We ran DFT (PBEsol) on monoclinic F6H3In2Tl [C2/m] (remark: doubtful) and found that its lattice constant a is 7.288 Å and its lattice constant b is 12.62 Å.
We ran HSE06 hybrid DFT on trigonal MoN6Nb2Zr3 [P3m1] and found that its formation energy is -1.3 eV/atom.
When orthorhombic GeSiTi2Zr2 [Imma] is calculated with r2SCAN meta-GGA, the volume is 18 Å³/atom.
We ran DFT (PBEsol) on tetragonal O2Pb [I41/amd] (+3% isotropic strain within the (100) plane) and found that its calculated band gap is 0.0 eV. Experiment gives unstrained O2Pb (β, P42/mnm) an optical gap of 1.7 eV.
We ran DFT-LDA on tetragonal CaCuGe2Si [I4mm] and found that its calculated band gap is 0.0 eV.
When trigonal Au2GaMgZn [P3m1] is calculated with DFT (PBEsol) (remark: without LO-TO splitting), the highest zone-center phonon is 279 cm-1.
We ran HSE06 hybrid DFT on BaZn3Si [R3m] and found that its volume is 24 Å³/atom.
When monoclinic BIn2NP2 [Cm] is calculated with r2SCAN meta-GGA, the formation energy is -0.2 eV/atom.